Computed values

Calculations on ordered BaTe0.5Se2.5(001) (Cm) (outermost layer Se, subsurface Ba, from the bulk band edges) with r2SCAN+rVV10 yield an E_vac − E_CBM of 3.78 eV.